At the r2SCAN+U, with HSE06's ε∞ level, GdFeO3 in P63cm shows a maximum thickness-extensional electromechanical coupling k_t² of 0.0 %, a maximum longitudinal piezoelectric voltage coefficient of 5.9 mV m/N, a (e31,f²/ε)_max of 0.1 GPa and a maximum thickness-shear mode (TSM) coupling k² of 0.1 %.